{"compound": "Ag₃InGa₂O₆", "space_group": "C2/m, No. 12", "method": "OFR2", "enthalpy of mixing ΔH_mix from the R3̄m end members AgInO₂ and AgGaO₂ [meV/atom]": 13.19}